Relaxed structures from a DFT study of interstitial Pt in Ga7AlAs8 (F-43m)

They can include metastable forms and reference structures, such as a clean host or a free molecule. Learned potentials proposed many of the starting structures, and made any amorphous part.

A periodic cell (Al4As32Ga28Pt, charge +4), relaxed in r2SCAN with forces of up to 0.17 eV/Å left:
65
Lattice="0 11.3396 0 -11.3396 0 0 0 0 11.3396" pbc="T T T"
Ga -8.476 2.828 0.013
Al -0.026 5.638 0.03
Ga -2.834 8.528 0.007
Al -5.703 11.302 0.054
As -7.122 1.39 1.434
As -9.874 4.271 1.396
As -7.088 7.084 1.427
As -1.392 7.133 1.393
As -9.923 9.923 1.428
As -4.278 9.874 1.431
As -1.461 1.243 1.46
As -4.426 4.219 1.452
Pt -2.252 3.418 2.254
Ga -11.165 2.846 2.83
Ga -8.472 5.654 2.837
Ga -2.824 5.842 2.821
Ga -5.686 8.491 2.845
Ga -0.004 8.528 2.836
Ga -8.512 11.324 2.843
Ga -5.749 2.763 2.903
Ga -2.902 11.232 2.905
As -9.886 7.116 4.207
As -9.95 1.361 4.307
As -4.265 1.391 4.27
As -7.121 4.23 4.277
As -4.304 7.056 4.305
As -7.099 9.909 4.267
As -1.429 9.875 4.279
As -1.459 4.214 4.428
Ga -8.512 2.823 5.684
Al -5.704 5.614 5.705
Ga -11.236 5.77 5.681
Ga -8.499 8.506 5.685
Ga -2.843 8.492 5.686
Ga -5.685 11.324 5.683
Al -0.052 11.301 5.705
Ga -2.903 2.759 5.764
As -7.098 1.399 7.098
As -1.43 1.387 7.127
As -9.921 4.236 7.087
As -4.279 4.232 7.126
As -7.096 7.08 7.096
As -1.428 7.087 7.089
As -9.926 9.909 7.097
As -4.269 9.91 7.095
Ga -5.685 2.822 8.514
Ga -0.008 2.83 8.478
Ga -8.513 5.693 8.512
Ga -2.834 5.656 8.475
Ga -11.312 8.496 8.515
Ga -5.684 8.508 8.499
Ga -8.499 11.32 8.501
Ga -2.845 11.322 8.514
As -9.886 1.458 9.887
As -7.091 4.235 9.92
As -1.392 4.274 9.874
As -4.206 7.119 9.883
As -7.096 9.91 9.927
As -1.43 9.921 9.921
As -4.305 1.361 9.95
As -9.948 7.058 9.951
Ga -2.831 2.852 11.165
Ga -5.684 5.773 11.228
Ga -11.242 11.335 11.24
Ga -8.513 8.497 11.315

A periodic cell (Al4As32Ga28Pt, charge +2), relaxed in r2SCAN with forces of up to 0.12 eV/Å left:
65
Lattice="0 11.3396 0 -11.3396 0 0 0 0 11.3396" pbc="T T T"
Al -5.657 0.009 0.009
Al -0.003 5.691 0.011
Ga -8.463 8.507 0.006
As -4.282 4.153 1.235
As -7.148 1.401 1.395
As -9.939 4.269 1.407
As -7.065 7.087 1.431
As -1.44 7.119 1.406
As -9.904 9.911 1.411
As -4.249 9.95 1.42
As -1.353 1.38 1.465
Ga -8.534 0.004 2.846
Ga -5.613 2.678 2.763
Ga -8.56 5.723 2.811
Ga -11.336 8.522 2.827
Ga -5.689 8.581 2.833
Ga -2.821 11.325 2.848
Ga -11.282 2.839 2.851
Ga -2.7 5.698 2.89
Pt -5.068 5.091 3.412
As -7.217 4.258 4.237
As -9.904 1.428 4.282
As -4.227 1.383 4.271
As -1.373 4.24 4.28
As -9.944 7.123 4.259
As -7.115 9.96 4.26
As -1.37 9.953 4.251
As -4.307 7.278 4.371
Al -11.326 0.022 5.696
Ga -2.844 2.859 5.673
Ga -11.285 5.667 5.682
Ga -8.51 8.534 5.668
Ga -2.658 8.538 5.742
Ga -5.653 11.321 5.672
Ga -8.484 2.768 5.761
Al -5.616 5.723 5.801
As -7.036 1.389 7.13
As -1.424 1.435 7.082
As -9.902 4.243 7.097
As -4.233 4.249 7.138
As -7.138 7.103 7.101
As -1.359 7.052 7.137
As -9.919 9.937 7.101
As -4.237 9.904 7.083
Ga -2.801 0.011 8.51
Ga -11.329 2.831 8.496
Ga -5.641 2.837 8.542
Ga -8.525 5.681 8.52
Ga -2.825 5.671 8.536
Ga -11.291 8.512 8.536
Ga -5.657 8.507 8.496
Ga -8.493 11.337 8.521
As -9.919 1.422 9.92
As -7.106 4.254 9.899
As -1.372 4.269 9.909
As -4.247 7.106 9.914
As -7.07 9.929 9.921
As -1.407 9.925 9.925
As -4.235 1.424 9.956
As -9.907 7.096 9.957
Ga -2.653 2.768 11.312
Ga -8.514 2.867 11.329
Ga -5.686 5.685 11.281
Ga -2.853 8.538 11.334
Ga -11.3 11.325 11.337

A periodic cell (Al4As32Ga28Pt), relaxed in r2SCAN:
65
Lattice="0 11.3396 0 -11.3396 0 0 0 0 11.3396" pbc="T T T"
Ga -8.484 8.475 0.002
As -4.136 4.264 1.204
As -7.149 1.428 1.361
As -1.385 1.38 1.44
As -9.956 4.273 1.397
As -7.072 7.064 1.433
As -1.407 7.162 1.372
As -9.902 9.916 1.401
As -4.268 9.953 1.391
Ga -5.668 2.713 2.74
Ga -8.522 0.013 2.827
Ga -11.325 2.842 2.837
Ga -8.566 5.693 2.836
Ga -2.743 5.725 2.783
Ga -5.676 8.548 2.823
Ga -0.006 8.55 2.826
Ga -2.84 11.319 2.835
Pt -5.046 4.937 3.447
As -4.261 1.381 4.235
As -1.396 4.275 4.234
As -9.959 7.129 4.245
As -7.11 9.944 4.24
As -9.939 1.403 4.255
As -7.276 4.294 4.349
As -4.246 7.217 4.278
As -1.42 9.931 4.259
Ga -2.889 2.893 5.617
Al -0.033 0.023 5.673
Ga -8.519 2.739 5.728
Ga -11.318 5.664 5.664
Al -5.729 5.716 5.723
Ga -8.536 8.542 5.66
Ga -2.76 8.507 5.728
Ga -5.663 11.317 5.659
As -1.456 1.462 7.044
As -7.057 1.382 7.113
As -9.911 4.244 7.079
As -4.278 4.284 7.094
As -1.387 7.057 7.117
As -7.122 7.151 7.095
As -4.244 9.916 7.077
As -9.95 9.951 7.085
Ga -2.835 0.016 8.465
Ga -5.657 2.845 8.506
Ga -0.018 2.847 8.465
Ga -8.511 5.687 8.484
Ga -2.85 5.665 8.514
Ga -11.324 8.508 8.514
Ga -5.684 8.544 8.496
Ga -8.518 11.338 8.511
As -9.947 1.43 9.898
As -4.259 1.394 9.904
As -1.413 4.248 9.904
As -7.097 4.268 9.893
As -9.924 7.08 9.927
As -4.265 7.122 9.89
As -7.102 9.932 9.929
As -1.416 9.946 9.896
Al -5.69 0.015 11.323
Ga -2.744 2.725 11.279
Ga -8.546 2.882 11.295
Ga -5.665 5.683 11.288
Al -0.028 5.681 11.325
Ga -2.857 8.548 11.301
Ga -11.321 11.328 11.33

A periodic cell (Al4As32Ga28Pt, charge +1, atomic moments summing to 0.6 μB), relaxed in r2SCAN:
65
Lattice="0 11.3396 0 -11.3396 0 0 0 0 11.3396" pbc="T T T"
Al -5.663 0.009 0.006
Al -0.003 5.682 0.008
Ga -8.457 8.498 0.015
Ga -11.301 11.323 0.001
As -4.235 4.181 1.234
As -7.133 1.41 1.395
As -9.936 4.265 1.41
As -7.056 7.078 1.443
As -1.417 7.13 1.398
As -9.895 9.911 1.416
As -4.247 9.95 1.416
As -1.358 1.381 1.458
Ga -8.521 0.007 2.844
Ga -5.632 2.712 2.769
Ga -8.551 5.701 2.826
Ga -11.33 8.525 2.834
Ga -5.677 8.571 2.84
Ga -2.824 11.329 2.848
Ga -11.292 2.837 2.853
Ga -2.711 5.709 2.851
Pt -5.045 5.08 3.426
As -9.91 1.416 4.279
As -4.231 1.395 4.265
As -7.225 4.248 4.275
As -1.373 4.253 4.266
As -9.934 7.118 4.26
As -1.38 9.945 4.256
As -7.105 9.956 4.261
As -4.281 7.269 4.361
Al -11.336 0.02 5.694
Ga -2.844 2.871 5.667
Ga -11.293 5.665 5.678
Ga -8.512 8.535 5.671
Ga -2.685 8.534 5.746
Ga -5.648 11.325 5.672
Ga -8.501 2.757 5.76
Al -5.655 5.711 5.775
As -7.039 1.387 7.13
As -1.426 1.438 7.082
As -9.901 4.247 7.1
As -4.245 4.258 7.13
As -7.128 7.113 7.103
As -1.358 7.056 7.136
As -9.925 9.938 7.103
As -4.231 9.911 7.088
Ga -2.817 0.009 8.505
Ga -11.334 2.836 8.494
Ga -5.641 2.836 8.539
Ga -8.514 5.681 8.517
Ga -2.829 5.67 8.529
Ga -11.297 8.507 8.542
Ga -5.661 8.513 8.497
Ga -8.497 11.335 8.523
As -9.921 1.424 9.92
As -4.234 1.411 9.947
As -7.097 4.256 9.906
As -1.382 4.264 9.914
As -4.247 7.108 9.914
As -7.07 9.928 9.926
As -1.405 9.932 9.924
As -9.902 7.09 9.96
Ga -2.684 2.756 11.305
Ga -8.515 2.863 11.328
Ga -5.676 5.681 11.294
Ga -2.847 8.537 11.33

A periodic cell (Al4As32Ga28Pt, charge +3, atomic moments summing to 0.6 μB), relaxed in r2SCAN:
65
Lattice="0 11.3396 0 -11.3396 0 0 0 0 11.3396" pbc="T T T"
Ga -8.482 2.832 0.009
Al -0.027 5.636 0.027
Ga -2.835 8.525 0.007
Al -5.711 11.294 0.042
As -1.474 1.246 1.423
As -7.124 1.383 1.426
As -4.429 4.188 1.405
As -9.882 4.266 1.406
As -7.093 7.095 1.431
As -1.396 7.125 1.4
As -9.918 9.915 1.427
As -4.28 9.881 1.427
Pt -2.226 3.438 2.219
Ga -8.477 5.662 2.837
Ga -5.683 8.498 2.848
Ga -0.004 8.528 2.837
Ga -8.505 11.314 2.843
Ga -5.755 2.767 2.891
Ga -11.171 2.867 2.881
Ga -2.804 5.827 2.853
Ga -2.899 11.251 2.895
As -9.887 7.119 4.215
As -9.941 1.345 4.294
As -4.267 1.399 4.268
As -7.121 4.233 4.273
As -4.306 7.049 4.289
As -7.089 9.911 4.269
As -1.432 9.882 4.275
As -1.419 4.225 4.435
Ga -8.516 2.822 5.679
Al -5.704 5.618 5.705
Ga -11.233 5.793 5.708
Ga -8.495 8.51 5.688
Ga -2.848 8.49 5.677
Ga -5.679 11.331 5.685
Al -0.045 11.298 5.707
Ga -2.886 2.774 5.755
As -7.1 1.401 7.093
As -1.428 1.385 7.122
As -9.922 4.237 7.085
As -4.275 4.235 7.119
As -7.096 7.076 7.097
As -1.432 7.095 7.094
As -9.927 9.907 7.101
As -4.268 9.905 7.087
Ga -5.686 2.829 8.512
Ga -0.009 2.832 8.484
Ga -8.507 5.684 8.518
Ga -2.836 5.659 8.483
Ga -11.321 8.5 8.524
Ga -5.683 8.507 8.501
Ga -8.501 11.326 8.503
Ga -2.837 11.311 8.508
As -4.318 1.338 9.916
As -9.895 1.451 9.895
As -7.079 4.242 9.931
As -1.406 4.262 9.881
As -9.946 7.054 9.942
As -4.216 7.114 9.892
As -7.106 9.901 9.923
As -1.422 9.925 9.931
Ga -2.868 2.831 11.156
Ga -5.683 5.782 11.268
Ga -8.52 8.491 11.328
Ga -11.24 11.332 11.269

A periodic cell (Al4As32Ga28Pt, charge +2), relaxed in r2SCAN:
65
Lattice="0 11.3396 0 -11.3396 0 0 0 0 11.3396" pbc="T T T"
As -1.547 1.283 1.194
As -7.114 1.43 1.392
As -9.94 4.297 1.37
As -4.255 4.257 1.412
As -7.094 7.082 1.388
As -1.434 7.111 1.411
As -9.883 9.897 1.449
As -4.338 9.899 1.376
Ga -8.463 0.004 2.835
Ga -5.731 2.877 2.793
Ga -8.505 5.687 2.814
Ga -2.901 5.76 2.817
Ga -5.723 8.505 2.826
Ga -0.006 8.497 2.83
Ga -2.842 11.192 2.78
Ga -11.145 2.855 2.853
Pt -2.118 2.29 3.357
As -4.352 1.434 4.224
As -7.114 4.277 4.237
As -9.9 7.111 4.234
As -1.422 9.892 4.247
As -9.877 1.396 4.275
As -4.314 7.131 4.252
As -7.082 9.935 4.26
As -1.529 4.459 4.372
Al -0.041 0.023 5.644
Al -5.71 5.7 5.649
Ga -8.458 2.833 5.666
Ga -11.191 5.693 5.719
Ga -8.512 8.533 5.673
Ga -2.839 8.488 5.654
Ga -5.663 11.283 5.726
Ga -2.833 2.889 5.807
As -7.082 1.406 7.075
As -1.42 1.42 7.113
As -9.88 4.216 7.111
As -4.336 4.284 7.101
As -7.109 7.11 7.084
As -1.424 7.071 7.065
As -9.953 9.946 7.062
As -4.223 9.899 7.106
Ga -2.838 0.012 8.515
Ga -5.723 2.844 8.504
Ga -0.007 2.839 8.511
Ga -8.499 5.694 8.513
Ga -2.836 5.673 8.485
Ga -11.325 8.515 8.492
Ga -5.677 8.507 8.5
Ga -8.512 11.335 8.477
As -9.902 1.432 9.895
As -4.315 1.412 9.872
As -7.096 4.279 9.925
As -1.435 4.257 9.895
As -9.948 7.089 9.918
As -4.255 7.096 9.908
As -7.109 9.921 9.898
As -1.423 9.939 9.931
Ga -2.906 2.852 11.244
Al -5.712 0.02 11.307
Ga -8.505 2.851 11.323
Ga -5.656 5.675 11.332
Al -0.055 5.691 11.316
Ga -8.5 8.495 11.316
Ga -2.833 8.518 11.331
Ga -11.197 11.295 11.318

A periodic cell (Al4As32Ga28Pt, charge +2), relaxed in r2SCAN with forces of up to 0.18 eV/Å left:
65
Lattice="0 11.3396 0 -11.3396 0 0 0 0 11.3396" pbc="T T T"
Ga -8.485 2.843 0.013
Ga -2.808 8.519 0.03
As -7.094 1.371 1.399
As -1.436 1.429 1.413
As -9.956 4.239 1.398
As -1.389 7.093 1.42
As -9.907 9.899 1.411
As -4.235 9.941 1.417
As -4.059 4.148 1.478
As -7.18 7.273 1.473
Pt -6.241 5.088 2.24
Ga -2.826 0.006 2.827
Ga -5.586 2.665 2.78
Ga -0.013 2.836 2.828
Ga -8.664 5.746 2.782
Ga -11.326 8.506 2.827
Ga -8.499 11.319 2.829
Ga -2.757 5.687 2.868
Ga -5.644 8.579 2.865
As -9.962 1.371 4.216
As -4.253 7.081 4.238
As -1.413 9.919 4.244
As -4.221 1.393 4.324
As -1.378 4.251 4.285
As -9.938 7.111 4.324
As -7.082 9.954 4.284
As -7.092 4.24 4.38
Ga -2.835 8.499 5.639
Ga -8.587 2.74 5.662
Ga -2.799 2.851 5.69
Al -5.635 5.696 5.707
Ga -0.005 5.668 5.71
Ga -8.476 8.527 5.691
Ga -5.667 11.329 5.709
Al -0.011 11.32 5.671
As -7.099 1.417 7.079
As -1.399 1.41 7.095
As -9.914 4.231 7.074
As -4.229 4.258 7.096
As -7.072 7.1 7.099
As -1.431 7.101 7.084
As -9.921 9.929 7.091
As -4.232 9.905 7.083
Ga -8.512 0.009 8.499
Ga -11.32 2.822 8.501
Ga -5.668 2.834 8.455
Ga -8.503 5.663 8.454
Ga -2.83 5.678 8.503
Ga -5.653 8.505 8.502
Ga -0.008 8.509 8.481
Ga -2.826 11.328 8.481
As -9.906 1.423 9.937
As -4.301 1.373 9.876
As -7.101 4.234 9.882
As -1.399 4.256 9.885
As -9.962 7.033 9.875
As -4.224 7.109 9.948
As -7.077 9.932 9.886
As -1.413 9.921 9.921
Ga -2.81 2.764 11.169
Ga -5.689 5.667 11.21
Ga -8.575 8.527 11.168
Ga -11.336 0 11.316
Al -0.024 5.654 11.336
Al -5.677 11.307 11.335

A periodic cell (Al4As32Ga28Pt, charge +1, atomic moments summing to 0.6 μB), relaxed in r2SCAN with forces of up to 0.12 eV/Å left:
65
Lattice="0 11.3396 0 -11.3396 0 0 0 0 11.3396" pbc="T T T"
Al -5.591 0.007 0.059
Al -0.026 5.591 0.073
Ga -8.47 8.6 0.137
As -7.088 1.414 1.401
As -1.439 1.439 1.414
As -9.897 4.228 1.437
As -4.285 4.28 1.388
As -1.424 7.083 1.409
As -4.231 9.894 1.444
As -9.99 9.967 1.42
As -7.083 7.097 1.451
Ga -8.513 0.029 2.817
Ga -2.83 0.009 2.838
Ga -5.671 2.848 2.814
Ga -0.005 2.833 2.836
Ga -8.505 5.677 2.842
Ga -2.853 5.673 2.811
Ga -0.035 8.508 2.827
Ga -5.663 8.5 2.86
As -4.264 1.431 4.236
As -7.09 4.258 4.248
As -1.439 4.255 4.229
As -9.951 7.094 4.22
As -7.102 9.947 4.214
As -9.943 1.413 4.253
As -4.251 7.073 4.251
As -1.427 9.93 4.252
Ga -5.706 0.029 5.635
Ga -8.514 2.846 5.641
Ga -0.04 5.702 5.633
Ga -8.541 8.539 5.596
Ga -2.858 8.515 5.649
Ga -2.829 2.83 5.658
Al -5.59 5.598 5.652
Al -0.007 11.331 5.671
As -7.063 7.093 6.903
As -9.989 4.249 7.04
As -4.271 9.966 7.046
As -7.101 1.448 7.061
As -1.422 1.416 7.073
As -4.231 4.222 7.112
As -1.458 7.097 7.061
As -9.927 9.923 7.086
Ga -8.443 5.524 8.378
Ga -2.856 0.026 8.49
Ga -8.539 0.07 8.472
Ga -5.662 2.803 8.506
Ga -0.034 2.841 8.498
Ga -2.823 5.67 8.504
Ga -5.576 8.519 8.485
Ga -0.076 8.544 8.47
Pt -7.958 7.839 9.145
As -9.954 1.448 9.913
As -4.251 1.416 9.933
As -7.082 4.213 9.905
As -1.424 4.256 9.924
As -10.125 7.092 9.944
As -4.235 7.087 9.919
As -1.462 9.951 9.91
As -7.083 10.086 9.927
Ga -0.042 0.034 11.307
Ga -8.505 2.824 11.328
Ga -2.854 2.855 11.336
Ga -5.711 5.701 11.301
Ga -2.823 8.504 11.336

A periodic cell (Al4As32Ga28Pt, charge +1, atomic moments summing to 0.6 μB), relaxed in r2SCAN:
65
Lattice="0 11.3396 0 -11.3396 0 0 0 0 11.3396" pbc="T T T"
Ga -5.652 5.668 0.001
As -1.48 1.315 1.21
As -7.114 1.43 1.391
As -4.246 4.246 1.421
As -9.927 4.305 1.361
As -7.089 7.082 1.395
As -1.434 7.111 1.402
As -9.884 9.891 1.448
As -4.33 9.907 1.371
Ga -8.474 0.006 2.836
Ga -11.172 2.879 2.829
Ga -5.725 2.859 2.808
Ga -8.508 5.689 2.818
Ga -2.879 5.744 2.824
Ga -5.709 8.507 2.826
Ga -0.013 8.496 2.832
Ga -2.863 11.221 2.775
Pt -2.113 2.259 3.398
As -7.115 4.274 4.237
As -9.911 7.104 4.24
As -1.432 9.901 4.238
As -9.882 1.41 4.26
As -4.374 1.411 4.251
As -1.472 4.455 4.346
As -4.301 7.121 4.251
As -7.085 9.929 4.257
Al -0.048 0.037 5.629
Al -5.713 5.7 5.648
Ga -8.473 2.831 5.664
Ga -11.215 5.7 5.739
Ga -8.521 8.534 5.666
Ga -2.835 8.491 5.655
Ga -5.675 11.275 5.733
Ga -2.853 2.892 5.78
As -7.085 1.409 7.079
As -1.43 1.429 7.106
As -9.885 4.22 7.117
As -4.327 4.291 7.095
As -7.113 7.11 7.081
As -1.418 7.083 7.077
As -4.225 9.896 7.11
As -9.959 9.953 7.051
Ga -8.523 0.001 8.471
Ga -2.836 0.012 8.515
Ga -5.708 2.841 8.499
Ga -0.012 2.834 8.512
Ga -8.497 5.687 8.515
Ga -2.841 5.678 8.485
Ga -11.337 8.522 8.486
Ga -5.683 8.504 8.503
As -9.91 1.425 9.903
As -4.302 1.415 9.884
As -7.086 4.271 9.926
As -1.436 4.263 9.895
As -9.943 7.095 9.91
As -4.257 7.092 9.911
As -7.115 9.925 9.895
As -1.418 9.93 9.924
Al -5.715 0.018 11.305
Ga -8.508 2.848 11.317
Ga -2.881 2.842 11.262
Al -0.048 5.696 11.309
Ga -8.5 8.492 11.319
Ga -2.84 8.519 11.325
Ga -11.217 11.271 11.311

A periodic cell (Al4As32Ga28Pt), relaxed in r2SCAN:
65
Lattice="0 11.3396 0 -11.3396 0 0 0 0 11.3396" pbc="T T T"
Ga -11.299 0.009 0.031
Ga -5.648 5.676 0.007
As -6.925 1.42 1.323
As -9.901 4.387 1.32
As -1.45 1.4 1.407
As -4.229 4.257 1.414
As -7.066 7.088 1.421
As -1.432 7.062 1.392
As -9.911 9.858 1.413
As -4.254 9.896 1.4
Pt -9.17 2.145 2.213
Ga -5.628 2.833 2.825
Ga -8.493 5.683 2.825
Ga -2.833 5.676 2.831
Ga -5.643 8.489 2.832
Ga -0.006 8.458 2.809
Ga -2.852 11.321 2.815
Ga -0.104 2.84 2.854
Ga -8.466 11.211 2.852
As -7.107 4.21 4.23
As -9.915 7.083 4.249
As -1.453 9.864 4.211
As -4.236 1.405 4.251
As -1.421 4.277 4.272
As -4.269 7.05 4.261
As -7.04 9.896 4.278
As -9.973 1.339 4.433
Ga -5.641 0 5.684
Ga -8.506 2.813 5.698
Ga -2.826 2.82 5.666
Al -5.695 5.622 5.653
Ga -11.316 5.673 5.68
Ga -8.504 8.495 5.667
Ga -2.846 8.468 5.664
Al -0.089 11.229 5.682
As -7.067 1.404 7.096
As -1.432 1.382 7.074
As -9.916 4.249 7.098
As -4.256 4.232 7.068
As -7.091 7.059 7.064
As -1.412 7.078 7.089
As -9.935 9.891 7.077
As -4.24 9.9 7.09
Ga -5.647 2.816 8.502
Ga -0.005 2.801 8.467
Ga -8.508 5.673 8.503
Ga -2.842 5.65 8.479
Ga -11.337 8.498 8.515
Ga -5.673 8.47 8.477
Ga -8.512 11.317 8.469
Ga -2.827 11.324 8.514
As -9.92 1.398 9.88
As -4.274 1.367 9.92
As -1.46 4.188 9.883
As -7.04 4.281 9.889
As -9.954 7.048 9.92
As -4.242 7.077 9.906
As -7.127 9.859 9.883
As -1.394 9.93 9.937
Ga -8.467 2.849 11.213
Ga -2.872 2.793 11.329
Al -0.09 5.637 11.272
Ga -8.52 8.444 11.327
Ga -2.827 8.5 11.326
Al -5.68 11.23 11.274

A periodic cell (Al4As32Ga28Pt), relaxed in r2SCAN:
65
Lattice="0 11.3396 0 -11.3396 0 0 0 0 11.3396" pbc="T T T"
Ga -8.533 2.823 -0.001
Al -11.312 5.694 0.018
Al -5.61 0.054 0.061
As -1.247 1.43 1.321
As -7.117 1.436 1.428
As -9.901 4.272 1.422
As -4.252 4.394 1.352
As -7.097 7.08 1.407
As -1.397 7.101 1.424
As -9.922 9.908 1.407
As -4.237 9.874 1.423
Pt -3.524 2.082 2.141
Ga -8.523 0.003 2.82
Ga -11.297 2.837 2.828
Ga -8.504 5.689 2.837
Ga -2.831 5.703 2.832
Ga -11.32 8.503 2.836
Ga -5.666 8.474 2.822
Ga -5.767 2.877 2.883
Ga -2.777 11.213 2.861
As -1.447 4.217 4.224
As -7.124 9.88 4.216
As -9.909 1.417 4.262
As -7.097 4.308 4.292
As -9.936 7.073 4.263
As -4.25 7.094 4.266
As -1.361 9.913 4.296
As -4.312 1.39 4.424
Ga -0.032 5.632 5.641
Al -11.31 0.021 5.702
Ga -8.498 2.835 5.668
Ga -2.841 2.837 5.709
Al -5.654 5.697 5.702
Ga -8.518 8.492 5.676
Ga -2.834 8.508 5.669
Ga -5.755 11.248 5.681
As -7.1 1.402 7.079
As -1.402 1.424 7.102
As -9.931 4.25 7.067
As -4.248 4.274 7.106
As -7.086 7.106 7.106
As -1.417 7.074 7.063
As -9.904 9.925 7.106
As -4.264 9.907 7.081
Ga -8.482 0 8.529
Ga -2.847 0 8.475
Ga -11.322 2.835 8.504
Ga -5.67 2.82 8.473
Ga -8.523 5.672 8.485
Ga -2.832 5.69 8.502
Ga -11.338 8.484 8.48
Ga -5.67 8.524 8.529
As -9.931 1.398 9.919
As -4.245 1.426 9.887
As -7.128 4.213 9.882
As -1.361 4.312 9.891
As -9.912 7.098 9.92
As -4.271 7.073 9.919
As -1.458 9.874 9.88
As -7.045 9.962 9.963
Ga -2.79 2.892 11.211
Ga -5.757 5.668 11.266
Ga -8.485 8.518 11.332
Ga -2.845 8.465 11.338
Ga -11.333 11.237 11.256

A periodic cell (Al4As32Ga28Pt, charge +4), relaxed in r2SCAN with forces of up to 0.14 eV/Å left:
65
Lattice="0 11.3396 0 -11.3396 0 0 0 0 11.3396" pbc="T T T"
Ga -8.521 2.822 0.016
Al -0.012 5.684 0.021
Al -5.66 11.335 0.021
Ga -2.868 8.476 0.052
As -7.054 1.447 1.399
As -4.254 4.247 1.438
As -9.888 4.294 1.394
As -1.453 7.048 1.436
As -7.09 7.09 1.437
As -4.294 9.891 1.433
As -1.598 1.391 1.47
As -9.958 9.736 1.468
Pt -10.785 0.551 2.284
Ga -8.344 0.019 2.829
Ga -5.646 2.821 2.843
Ga -11.288 2.996 2.848
Ga -8.514 5.697 2.84
Ga -2.857 5.665 2.851
Ga -0.076 8.406 2.914
Ga -5.672 8.486 2.852
Ga -2.931 11.267 2.907
As -7.053 4.287 4.205
As -4.298 1.395 4.292
As -1.467 4.218 4.301
As -9.945 7.039 4.291
As -4.271 7.069 4.28
As -7.12 9.869 4.303
As -1.445 9.896 4.273
As -9.951 1.393 4.44
Ga -2.87 2.787 5.707
Ga -8.394 2.945 5.691
Al -5.676 5.667 5.694
Ga -0.017 5.651 5.699
Ga -8.559 8.47 5.706
Ga -2.857 8.484 5.687
Ga -5.687 11.325 5.698
Al -0.076 11.27 5.753
As -7.092 1.404 7.099
As -1.447 1.403 7.123
As -9.936 4.247 7.099
As -4.259 4.244 7.101
As -7.1 7.081 7.101
As -1.437 7.08 7.104
As -9.941 9.897 7.12
As -4.263 9.902 7.104
Ga -0.007 2.818 8.484
Ga -5.669 2.852 8.516
Ga -8.49 5.669 8.517
Ga -2.85 5.674 8.506
Ga -5.671 8.491 8.507
Ga -0.001 8.488 8.517
Ga -8.523 11.334 8.482
Ga -2.855 11.337 8.517
As -9.905 1.436 9.892
As -4.261 1.397 9.934
As -7.102 4.237 9.939
As -1.376 4.284 9.886
As -9.944 7.077 9.934
As -4.266 7.075 9.936
As -7.059 9.967 9.887
As -1.467 9.872 9.951
Ga -0.002 0.019 11.191
Ga -2.856 2.94 11.231
Ga -8.405 8.487 11.23
Ga -5.679 5.664 11.33

A periodic cell (Al4As32Ga28Pt, charge +4), relaxed in r2SCAN:
65
Lattice="0 11.3396 0 -11.3396 0 0 0 0 11.3396" pbc="T T T"
Al -5.701 -0.001 0.021
Ga -8.507 2.87 0.005
Al -11.329 5.673 0.013
Ga -2.841 8.499 0.011
As -7.1 1.422 1.424
As -1.394 1.453 1.389
As -9.93 4.255 1.43
As -4.208 4.297 1.391
As -7.091 7.093 1.43
As -1.432 7.102 1.422
As -4.297 9.887 1.44
As -9.889 9.97 1.389
Ga -2.814 0.009 2.679
Ga -5.705 2.965 2.725
Ga -11.233 8.495 2.734
Ga -8.487 0.018 2.848
Ga -11.334 2.838 2.849
Ga -8.507 5.678 2.82
Ga -2.836 5.717 2.848
Ga -5.686 8.493 2.885
As -9.894 1.438 4.242
As -1.396 4.3 4.229
As -4.438 1.408 4.273
As -7.099 4.261 4.269
As -9.918 7.1 4.27
As -4.286 7.055 4.278
As -1.451 9.76 4.289
As -7.125 9.907 4.266
Pt -2.287 0.582 5.127
Al -11.22 0.02 5.654
Ga -8.489 2.832 5.667
Ga -2.829 3.02 5.667
Al -5.702 5.671 5.687
Ga -0.009 5.711 5.669
Ga -2.898 8.427 5.734
Ga -8.511 8.504 5.685
Ga -5.755 11.293 5.733
As -9.891 4.298 7.045
As -7.121 1.42 7.12
As -4.298 4.251 7.14
As -7.099 7.094 7.11
As -1.424 7.065 7.122
As -9.945 9.903 7.125
As -4.275 9.912 7.11
As -1.453 1.395 7.28
Ga -8.512 0.004 8.523
Ga -5.683 2.805 8.536
Ga -11.233 2.954 8.522
Ga -8.504 5.695 8.518
Ga -2.834 5.674 8.529
Ga -5.688 8.502 8.525
Ga -0.025 8.502 8.529
Ga -2.904 11.287 8.605
As -9.923 1.418 9.927
As -7.092 4.259 9.927
As -1.429 4.258 9.927
As -9.936 7.088 9.937
As -4.267 7.089 9.933
As -7.1 9.918 9.931
As -4.287 1.408 9.975
As -1.426 9.905 9.964
Ga -0.006 0.013 11.323
Ga -2.837 2.837 11.318
Ga -5.678 5.688 11.337
Ga -8.499 8.504 11.33
